First-principles data

formula  space group  case  functional  result
Hf2GeTeSe  R3m  -  r²SCAN  intrinsic resistivity at 300 K 27.6 micro-ohm cm
Ba2Pt  Pnma  no spin  r²SCAN  formation enthalpy -0.72 eV/atom
NaGeAsS  P3m1, No. 156  -  r²SCAN  shear modulus G 16 GPa; E-modulus 40 GPa
Li₄RuRhSi₃  Imm2, No. 44  -  r²SCAN  formation enthalpy -0.28 eV/atom
PaOS  P4/nmm, No. 129  -  r²SCAN  largest site-resolved magnetic moment 0.60 μ_B; magnetization 0.00 T
NaZn₄Al  P6̄m2, No. 187  -  phonons alone in PBEsol, at 300 K  electron mean free path at room temperature 7.9 nm
AcPaC2  R-3m  -  r²SCAN  theoretical bandgap 0.00 eV
NaPdH  P4/mmm, No. 123  -  r²SCAN  formation enthalpy -0.22 eV/atom